DFT results

With r2SCAN+rVV10, we obtain for Na4In3GaGe4Se16 (P-4) a ρ_calc of 4.48 g/cm3, an E_hull (compound itself excluded from the hull) of 16 meV atom⁻¹ and an energy of cohesion of 3.38 eV per atom. With r²SCAN, we obtain for Y2Tc2O7 (Fd-3m) a formation energy of -2.75 eV per atom.